Calculated properties

r²SCAN+rVV10//rev-vdW-DF2 run on the reaction CF3C(O)CO* → CF3CO* + CO* on Rh(211) (remark: the same calculation in rev-vdW-DF2 missed its lab check; the slab's lower magnetic state isn't used) finished: activation barrier from the adsorbed reactant = 0.41 eV
rev-vdW-DF2 run on reaction MoOCl4(g) + 5 BH3(g) → Mo(s) + 4 BH2Cl(g) + BH2OH(g) + 2 H2(g) (remark: this method missed its lab check, putting depositions too far uphill) finished: electronic reaction energy = -4.46 eV, reaction free energy with each gas at 1 bar (200 °C) = -5.07 eV, reaction free energy with each gas at 1 bar (300 °C) = -5.21 eV, reaction free energy with each gas at 1 bar (400 °C) = -5.34 eV
LAK ΔSCF on r²SCAN geometries run on amorphous InGaZnO4 of low density (5.24 g/cm³), O atom (neighbours Zn at 1.95 Å (which has 4 O), Zn at 1.98 Å (4 O), In at 2.09 Å (5 O), In at 2.24 Å (6 O)), defect-free, quenched sample 6 (remark: not checked against measurements; a learned potential made the glass) finished: core-level O 1s binding-energy shift (relative to its element's mean in the defect-free film) = -0.24 eV
r2SCAN run on monoclinic hafnium(IV) oxide (space group P2₁/c, no. 14), rhodium substitutional on hafnium finished: distance from the Rh atom to its nearest neighbour, O (charge +2) = 1.88 Å, displacement of the Rh atom from the lattice site (charge +2) = 0.21 Å, distance from the Rh atom to its nearest neighbour, O (charge -1) = 1.99 Å, displacement of the Rh atom from the lattice site (charge -1) = 0.28 Å, distance from the Rh atom to its nearest neighbour, O (charge -3) = 1.99 Å, displacement of the Rh atom from the lattice site (charge -3) = 0.90 Å